Simulation summary

crystal; case; method; remark; result
Ta3N5 in non-crystalline form; reaction Ta-N + H2O → Ta-OH + H-N of one molecule with one Ta-N bond, at one 2.06 Å bond picked for a low transition state, with the attacked Ta bonded to 6 N, and the leaving N to 3 Ta at angles of 103° and 119° to the bond, in the product; r²SCAN+rVV10; "a learned potential made the glass; other bonds change too; the attacked bond doesn't fully break"; "Bader charge of the attacked Ta 2.65 e; Bader charge of the leaving N -1.49 e; Bader charge of the molecule's O -1.30 e; Bader charge of the transferred H 0.44 e"
amorphous In-Ga oxide (In:Ga = 1:1); O atom (neighbours In at 2.00 Å (which has 4 O), In at 2.04 Å (5 O)), defect-free, quenched sample 4, 1 eV broadening, energy scale calibrated to ZnO's measured peak; LAK with a full core hole on r²SCAN geometries; "not checked against measurements; a learned potential made the glass"; "peak cross-section of the O K-edge absorption (1st of 5 peaks) 0.75 Mb; peak cross-section of the O K-edge absorption (2nd of 5 peaks) 0.66 Mb; peak cross-section of the O K-edge absorption (3rd of 5 peaks) 0.62 Mb; peak cross-section of the O K-edge absorption (4th of 5 peaks) 0.46 Mb; peak cross-section of the O K-edge absorption (5th of 5 peaks) 0.50 Mb"
single Mn atom on free-standing graphene with a single C vacancy (biaxial tension, 2%); at the transition state for passing through; r²SCAN+rVV10; -; "distance from the sheet's mid-plane 0.00 Å; Bader charge of Mn 1.08 e; Hirshfeld moment of Mn 2.68 μB; net spin moment 3 μB; shortest Mn-C distance 1.73 Å; deformation energy of the sheet 0.85 eV"
polar o-HfO2 with 6.25% of the cations replaced by Ce; stress-free, one quasi-random Hf30Ce2O64 cell, uniform polarization reversal with oxygen crossing the cation planes, through Pbcm; r²SCAN; "the same calculation in r2SCAN+rVV10 missed its lab check; real films switch at far lower fields"; "intrinsic coercive field from the path's steepest slope (forward) 18.2 MV/cm; intrinsic coercive field from the path's steepest slope (backward) 18.1 MV/cm"
gaseous MoSF3; name: trifluorosulfidomolybdenum; ωB97X-D3(BJ); -; "Hirshfeld charge on the Mo atom 0.88 e; Hirshfeld charge on the S atom -0.18 e; Hirshfeld charge on each F atom -0.23 e; Hirshfeld spin population on the Mo atom 0.77; Hirshfeld spin population on the S atom 0.08; Hirshfeld spin population on each F atom 0.04"
bare Ru(0001) versus amorphous Si3N4 with 4.3 NH2 and 4.3 NH per nm²; "initial uptake of tricarbonyl(2,3-dimethylbutadiene)ruthenium after the inhibitor (dimethylamino)trimethylsilane (100 Pa; a layer with a one-molecule gap in each cell wherever it stays), precursor at 10 Pa"; transition-state theory on optB88-vdW//r²SCAN+rVV10 (no better than guessing on published processes); "r2SCAN+rVV10 missed its lab check on sticking probabilities; first steps on ideal surfaces, not a film's selectivity; one patch of a glass that a learned potential made; the slab has a lower form; this approach missed its lab check on selectivity; uptake on Ru(0001) may be too high"; "log10 of the uptake rate on Ru(0001) over that on Si3N4 (150 °C) 14.2; log10 of the uptake rate on Ru(0001) over that on Si3N4 (250 °C) 12.3; log10 of the uptake rate on Ru(0001) over that on Si3N4 (350 °C) 11.0"
an O vacancy with added H near the interface of orthorhombic Hf0.5Zr0.5O2(100) on amorphous SiO2; 0.7 Å into the orthorhombic Hf0.5Zr0.5O2 from interface 1; HSE06; "one site in one model; this method missed its lab check"; transition level above valence band of orthorhombic Hf0.5Zr0.5O2 (+1/0) 5.24 eV
bare C54 TiSi2(001) surface; "reaction HfCl4 → HfCl3* + Cl* at a full inhibitor layer of butylphosphonic acid (bound by BuPO3H2 → PC4H10O3* + H*; 3.8 per nm²), less one molecule per cell,, 1.57 nm² cell, gas at 10 Pa"; transition-state theory on r²SCAN+rVV10; "not checked against measurements; an unconfirmed saddle; other bonds change too; the slab has a lower form; with estimated vibrations"; "Arrhenius activation energy of the reaction from the adsorbed state (250 °C) 0.40 eV; log10 of the prefactor of the reaction from the adsorbed state in s⁻¹ (250 °C) 13.1; log10 of the rate constant of the reaction from the adsorbed state in s⁻¹ (250 °C) 9.2; log10 of the reverse rate constant in s⁻¹ (250 °C) 12.4; log10 of the forward rate per site in s⁻¹, ignoring the reverse reaction (250 °C) 4.1"